{"formula": "In4Ga2TeSe5", "sg": "P3m1", "case": "Ga-site Ge (Ge_Ga) (next to 1 In and 3 Se), 1 in every 6 substituted", "xc": "HSE06+D3(BJ)", "calculated maximum gap around the Fermi energy [eV]": 0.375, "calculated E_gap (HOMO-LUMO) [eV]": 0.000, "total spin moment ms of the cell [μ_B]": 1, "largest on-site spin moment [μ_B]": 0.154}
{"formula": "HgZn4S2Te3", "sg": "Cm", "case": "neutral S antisite on the Te site (S_Te) (next to 1 Hg and 3 Zn), supercell size: 30 atoms", "xc": "DSH", "calculated maximum gap around the Fermi energy [eV]": 1.476, "calculated E_gap (HOMO-LUMO) [eV]": 1.476}
{"formula": "Sb2STe2", "case": "neutral S-site vacancy (V_S) (6-fold site) in a sheet, supercell size: 40 atoms", "xc": "HSE06", "remark": "doubtful: the cells may differ in a second way, such as a distortion that only some of them made, so their differences needn't come from the stated change", "calculated maximum gap around the Fermi energy [eV]": 1.331, "calculated E_gap (HOMO-LUMO) [eV]": 1.331}
{"formula": "Ac2ZnMnO6", "sg": "C2/m", "xc": "B3LYP", "calculated maximum gap around the Fermi energy [eV]": 3.304, "calculated E_gap (HOMO-LUMO) [eV]": 3.304, "largest on-site spin moment [μ_B]": 2.682}